First-principles data

## interstitial H in a-InGaZnO₄ at a reduced density of 5.24 g/cm³, realization no. 4 of the 168-atom cell
DD-PBE0 + transition-state theory with r²SCAN prefactors results
remark: a learned potential made the glass; the activation energy is too high, to judge by measurements; the highest saddle's energy is only estimated
log10 of the defect diffusivity in cm²/s, charge +1, 100 °C: -19.0
log10 of the defect diffusivity in cm²/s, charge +1, 200 °C: -15.6
log10 of the defect diffusivity in cm²/s, charge +1, 300 °C: -13.3
log10 of the defect diffusivity in cm²/s, charge +1, 400 °C: -11.7